{"compound": "4H-SiC", "space_group": "P63mc", "system": "Ca on C's site, on the 2b site with 4 Si neighbours at a mean 1.88 Å", "method": "DD-RSH-CAM", "nearest-neighbour distance dNN of Ca (neighbour: C), charge -2 [Å]": 2.49, "Ca displacement from the ideal lattice site, charge state -2 [Å]": 0.85}